First-principles data

- As–Sn pair (neutral atoms, isolated), lowest electronic state found: scalar-relativistic r2SCAN HOMO level at 0.3 Å separation -2.23 eV, HOMO level at 0.35 Å separation -2.25 eV, HOMO level at 0.4 Å separation -1.20 eV, HOMO level at 0.45 Å separation -2.30 eV, HOMO level at 0.5 Å separation -2.42 eV, HOMO level at 0.6 Å separation -2.58 eV
- O-covered Mo(110) (0.50 ML, threefold sites, 2×1), I atom (bonded to Hf, and to 2 Mo of the surface) of intact adsorbed HfI4, coverage 0.89 per nm²: PBEsol ΔSCF on r2SCAN+rVV10 geometries (remark: not checked against measurements) chemical shift of the iodine 3d5/2 binding energy relative to iodine bonded to hafnium in HfI4 vapour, corrected by adding the work function of the adsorbate-free surface -1.55 eV